Simulation summary

the gas-phase dissociative ionization e⁻ + RuOCl4 → RuOCl3 + Cl⁺ + 2 e⁻ / PBE0-D3(BJ)//ωB97X-D3(BJ) (remark: not checked against measurements) / thermochemical onset at 0 K 14.49 eV
am-Ga₂O₃, O atom (neighbours Ga at 1.81 Å (which has 4 O), Ga at 1.92 Å (4 O), Ga at 1.94 Å (5 O); H at 2.26 Å; 2.26 Å from the defect) at an O vacancy holding one H (charge -1; as H on metal; the missing O was bonded to 3 Ga; nearest metals Ga at 1.3 Å, Ga at 1.8 Å, Ga at 2.5 Å, Ga at 3.0 Å and Ga at 3.1 Å) / r²SCAN (remark: not checked against measurements; a learned potential made the glass; metals trap two of the electrons, and in HSE06 such forms are almost never as stable as charge +1; without the cell's charged background, about 0.2 eV higher per unit of positive charge; with the core hole its sign may differ) / initial-state ΔBE(O 1s) vs. the O mean in the defect-free film -0.42 eV / initial-state O 1s core-level shift (CLS) from the same atom's binding energy in the pristine structure -0.68 eV
amorphous Al2O3 with 7.2 OH per nm², reaction Mo(C6H6)2 → Mo(C6H6)* + C6H6, 1.11 nm² cell, gas at 10 Pa / transition-state theory on optB88-vdW//r2SCAN+rVV10 (remark: r2SCAN+rVV10 missed its lab check on sticking probabilities; a higher saddle may lie on the way; a lower path may exist; a structure isn't fully relaxed; an upper limit; one patch of a glass that a learned potential made; other bonds change too; the slab has a lower form) / log10 of the net turnover frequency in s⁻¹ at 150 °C, neglecting competing reactions -6.9 / log10 of the net turnover frequency in s⁻¹ at 250 °C, neglecting competing reactions -5.4 / log10 of the net turnover frequency in s⁻¹ at 350 °C, neglecting competing reactions -4.4 / log10 of the net turnover frequency in s⁻¹ at 450 °C, neglecting competing reactions -3.6
the gas-phase reaction ZnMe(NiPr2) → ZnMe + NiPr2 / ωB97M(2)//PBE0-D3(BJ) (remark: not checked against measurements) / bond strength as the dissociation enthalpy at T = 298 K 313.9 kJ mol⁻¹
silicon dangling bond back-bonded to three oxygen atoms near the interface of SiO₂ with Si₀.₇₅Ge₀.₂₅(001) coherently strained to Si, 3.6 Å into the amorphous SiO2 from interface 2, total charge 0, reaction: Si-H + HF → Si-F + H2 / HISS (remark: one path at one site in one model; the products have a lower arrangement; not checked against measurements) / E_final − [E(isolated neutral passivated site) + E(HF, gas)] -1.26 eV
scandium trialuminide (Pm3̄m), point defect Fe_Al, element-rich limits at μi = μi(pure element) or where a vacancy formation energy reaches zero, other compounds neglected / optB86b-vdW on r2SCAN geometries (remark: not checked against measurements) / heat of solution of bulk iron at the Al-rich limit 0.43 eV / heat of solution of bulk iron at the Sc-rich limit -0.21 eV
cadmium-doped GaAs (F-43m) with a dopant concentration of 6.9×10²⁰ atoms/cm³ (3.12% of the gallium replaced), neutral dopants in a periodic supercell, undoped r2SCAN lattice parameters, without SOC / HSE06 on r2SCAN geometries (remark: this method missed its lab check) / absorption-edge blueshift of the pristine host in the rigid-band approximation (RBA) at equivalent hole doping 0.437 eV / optical effective mass m*_opt (undoped host, rigid bands, same hole concentration) 0.403 m_0 / unscreened plasma frequency ħω_p (rigid-band model of the undoped host, same hole density) 1.53 eV
dissociation of adsorbed CCOH into adsorbed CCO and H on Ru(0001) / harmonic transition-state theory on optB88-vdW//rev-vdW-DF2 (remark: the same calculation in rev-vdW-DF2 missed its lab check on barriers) / log10 kf(200 °C) in s⁻¹ 4.1 / log10 kf(300 °C) in s⁻¹ 5.7 / log10 kf(400 °C) in s⁻¹ 6.9 / common logarithm of the rate constant of the back reaction in s⁻¹ per site, at 300 °C and unit coverages -2.2
niobium (Im3̄m), point defect Va_Nb / RPBE (remark: the same calculation in PBEsol missed its lab check) / relaxation volume ΔV_rel -8.1 Å³ / slope of the defect formation energy versus biaxial strain in the (110) plane (tensile positive) 43 meV/% / dE_f/dε (uniaxial stress ∥ [100], tensile ε > 0) 25 meV/%
the transition state in the aqueous oxidation of the Si-Si bond of SiH-Si across the dimer of a nine-atom cage cut from Si(100) and capped with H (a cluster model of silicon) by peracetic acid, 3 further explicit waters, etchant at 1 mol/L, one-step oxidation; at this point: 2 Si-O bonds form, Si-Si breaks, O-O breaks and 4 H transfers / ωB97M-V/SMD//B3LYP-D4 / bond order (Wiberg) of the Si–Si linkage to the departing fragment 0.74 / central Si atomic charge (IAO) 0.39 e / q_IAO(leaving Si) 0.02 e / Si-O Wiberg bond order (forming bond) 0.41
PdBi (P2₁/c), r2SCAN-relaxed structure, a < c < b / HSE06 + Boltzmann transport with a constant mean free path (remark: the same calculation in r2SCAN missed its lab check) / apparent charge-carrier density from the modulus of the mean Hall constant at 295 K 23.7 ×10²² cm⁻³ / carrier Hall mobility normalised to a mean free path of 1 nm at 295 K 0.179 cm² V⁻¹ s⁻¹
Mg-substituted m-phase HfO₂ (P21/c) with a Mg cation fraction of 3.12% and a compensating O-vacancy fraction of 1.56%, polar-phase (111) in-plane lattice, ε∥ = +1%, this phase in its lowest-energy epitaxial orientation, single quasirandom Hf₃₁MgO₆₃ supercell / r²SCAN (remark: not checked against measurements) / total energy relative to the ferroelectric orthorhombic (Pca2_1) film 22.2 meV per formula unit
trimolybdenum silicide (Pm3̄n), (111) surface, outer planes as cut: Si/Mo3/Si/Mo3 at depths of 0.0/0.7/1.4/2.1 Å / rev-vdW-DF2 (remark: not checked against measurements) / specific surface energy (at mid-range chemical potentials) 2.97 J/m^2 / specific surface energy (Si-poor limit) 3.02 J/m^2 / specific surface energy (Si-rich limit) 2.93 J/m^2
low quartz (silica), Hf_Si–Oᵢ pair, charge state 0, C1 symmetry / PBEsol at r2SCAN's lattice / oxygen–oxygen bond distance in the defect centre 1.544 Å
CHCCHCCH on the Al-terminated (100) surface of RuAl / rev-vdW-DF2 (remark: this method missed its lab check) / formation energy with CH₄(g) and H₂(g) as reference states 6.62 eV
a-In-Ga-O (cation ratio In:Ga = 1:5), O atom (neighbours Ga at 1.77 Å (which has 4 O), Ga at 1.80 Å (4 O); 2.2 Å from the defect) at an O vacancy (charge +2; the missing O was bonded to 1 In and 2 Ga; nearest metals Ga at 2.0 Å, In at 2.4 Å, Ga at 2.5 Å, Ga at 3.4 Å and Ga at 3.7 Å) / r²SCAN (remark: not checked against measurements; a learned potential made the glass; the structure isn't a minimum in HSE06; includes a lasting rearrangement of the glass; without the cell's charged background, about 0.2 eV higher per unit of positive charge; with the core hole its sign may differ) / initial-state ΔBE(O 1s) vs. the O mean in the defect-free film -0.71 eV / initial-state O 1s core-level shift (CLS) from the same atom's binding energy in the pristine structure -0.92 eV
polar orthorhombic (Pca21) HfO2 with Zr on 75% of the cation sites, with the dopants filling adjacent cation planes in turn, normal to the polar phase's c axis, stress-free, Zr24Hf8O64 cell, single domain, axis 1 the long one and 3 along the polarization as counted from fluorite / r²SCAN (remark: not checked against measurements) / piezo coefficient d33 -1.8 pm/V / piezo coefficient d31 -3.7 pm/V / piezo coefficient d32 -2.6 pm/V / piezo coefficient d15 -3.5 pm/V / piezo coefficient d24 8.0 pm/V / thin-film piezoelectric coefficient d33,f along c, substrate-clamped -3.66 pm/V
polar Pca2₁ ZrO₂ with cation-site fractions of 12.5% In and 12.5% Ta, fully relaxed, single Zr₂₄In₄Ta₄O₆₄ SQS / GGA-PBEsol (remark: not checked against measurements) / polycrystalline bulk modulus in the Hill approximation 188 GPa / Hill-averaged shear modulus 96 GPa
sphalerite-type AlN with Si occupying 6.25% of the cation sublattice and compensating vacancies occupying 2.08% of it, fully relaxed, single Al₄₄Si₃N₄₈ SQS / r2SCAN+rVV10 (remark: not checked against measurements) / lattice parameter a 4.354 Å
the aqueous equilibrium [In(H2O)6]³⁺ + C2H7NO ⇌ [In(C2H7NO)(H2O)4]³⁺ + 2 H2O, ligand, in any protonation state: ethanolamine / DLPNO-CCSD(T)/CBS//B3LYP-D4 plus ωB97M-V/SMD solvation with no outer waters (remark: the same calculation in ωB97M-V/SMD missed its lab check; the method's mean absolute error on like measurements is 9.5 log units) / log10 K_assoc at T = 25 °C 9.7
reaction RhCp(CO)2* + H* → Rh(CO)2* + CpH* on Al/Rh-terminated RhAl(110) / RPBE//rev-vdW-DF2 (remark: the saddle has no imaginary mode on a rigid slab; the saddle is only one stage's, and another may be higher; the barrier may be too low, as DFT didn't follow the whole path; DFT didn't follow the whole path) / ΔE‡ from the separately adsorbed reactants 1.19 eV
CoCp2 adsorbed on Si(100)-(2×1), with one Cl on each dimer atom, not dissociated, surface concentration 0.85E14 cm-2 / r2SCAN+rVV10 (remark: the gap nearly closes, so it's sensitive to the cell and method) / shortest non-bonded adsorbate H to surface Cl distance 2.83 Å / largest Co-C bond length change, adsorbed minus free molecule -0.062 Å / maximum change in C–C bond length upon adsorption 0.012 Å
neutral Br loss channel in DEA to gaseous NClBr₂ leaving NClBr⁻ as a loosely bound complex / B2GP-PLYP-D3(BJ)//ωB97X-D3(BJ) (remark: not checked against measurements) / thermochemical onset at 0 K -1.20 eV
gas-phase dissociative electron attachment e⁻ + GeH3(vinyl) → GeH2(vinyl) + H⁻ / B2GP-PLYP-D3(BJ)//ωB97X-D3(BJ) (remark: not checked against measurements) / thermochemical onset at 0 K 2.95 eV
beta-Si3N4 (P63/m), Hf on Si's site, charge 0, atom: N with 3 Si at 1.76 to 1.77 Å and 1 Hf at 2.85 Å, 2.8 Å from the defect / HSE06 ΔSCF on r2SCAN geometries (remark: such values missed their lab check) / N 1s binding energy shift with respect to the corresponding site in the pristine bulk 0.39 eV / N 1s binding energy minus its site-averaged value in the defect-free lattice 0.49 eV
reactant complex of the gas-phase oxidative addition RhCp(CO) + SiH2Cl2 → Rh(SiH2Cl)CpCl(CO), spin-zero state / r2SCAN-D4//ωB97X-D3(BJ) (remark: not checked against measurements) / H(298 K) − ΣH(free reactants, 298 K) -77.3 kJ mol⁻¹
reaction AlH2(hfac)* → AlH2* + hfac* on Al-terminated θ-CuAl2(001), hfac: hexafluoroacetylacetonate / RPBE//rev-vdW-DF2 (remark: DFT didn't follow the whole path) / intrinsic activation energy of the surface step, from the adsorbed reactant 0.81 eV / saddle-point energy with respect to the gaseous reactant -0.28 eV
a-In-Zn-O (cation ratio In:Zn = 1:3), O atom (bonded to 2 In and 2 Zn; 3.07 Å from the defect) at an O vacancy (charge +2; the missing O was bonded to 2 In and 2 Zn; nearest metals In at 2.1 Å, Zn at 2.6 Å, Zn at 2.6 Å, In at 2.7 Å and Zn at 3.2 Å) / r²SCAN (remark: such values missed their lab check; a learned potential made the glass; includes a lasting rearrangement of the glass) / ¹⁷O quadrupole coupling constant (C_Q) 1.07 MHz / quadrupole asymmetry parameter η 0.16
O vacancy near the interface of a SiO₂ layer on the polar faces of GaN, 1.8 Å into the amorphous SiO2 from interface 2, the N face, (000-1), of GaN against SiO2, at a site bonded to 1 Ga + 1 Si / HSE (remark: one site in one model; the defect moves or rebonds away from this site) / integrated spin density in charge state +2 0.00 Bohr magnetons / shortest distance between neighbouring atoms across the vacancy, Si-Ga, charge state +2 3.04 Å
GaH₂⁻ + NH₂ channel of dissociative attachment to GaH₂(NH₂) in the gas phase / r2SCAN-D4//ωB97X-D3(BJ) (remark: not checked against measurements) / thermochemical onset at 0 K 2.69 eV
surface reaction cyclo[C(CHCH₃)CHCHCHCHCH](ads) → cyclo[C(CHCH₂)CHCHCHCHCH](ads) + H(ads) on Mo(321) / RPBE//rev-vdW-DF2 / intrinsic activation energy of the surface step, from the adsorbed reactant 0.41 eV
unimolecular gas-phase decomposition of Mo(CO)(PH₃) to Mo(PH₃) + CO / r2SCAN-D4//ωB97X-D3(BJ) (remark: not checked against measurements; a ground state's spin is unsure; a species has a lower, rearranged form; the neutral has a lower form) / bond dissociation energy (BDE) at 0 K 1.59 eV